{"formula": "Ag9In2Sn", "sg": "P-3m1", "xc": "PET-OMat-S (machine-learned potential)", "heat of formation [eV per atom]": 0.0}
{"formula": "InAlO3", "sg": "R3m", "xc": "vdW-DF2", "heat of formation [eV per atom]": -2.5}